Crystal; Theory; Remark; Reaction energy to form it from the gases H2O, CH4 and H2 [eV]
cyclic CH(O)CH2CH2CHCHCH2CH2CH adsorbed on the Rh(100) surface; rev-vdW-DF2; this method missed its lab check; 6.40